Computed values

When the V_Au[0] defect (site 2 of 5) in Au₁₂CuIn₃ (P4/mmm) (32-atom cell) is calculated with r²SCAN+SOC, the DOS within ~0.4 eV of EF is 0.323 states/eV per atom.
We ran GGA-PBEsol on the W_Al defect in Ti₃Al (P6₃/mmc) (1 in 6) and found that its energy of substitution is 1.98 eV.
We ran HISS on a (112̄0) slab of Sc₃HfC₂S₂ (P3m1) (8.5 Å film) and found that its electron work function is 3.04 eV.
When a (112̄0) slab of Hf₂PdP₂ (P6₃/mmc) (7.8 Å film) is calculated with r²SCAN+SOC (remark: doubtful: it includes the strain energy of another functional's geometry), the surface energy per unit area is 1.40 J/m².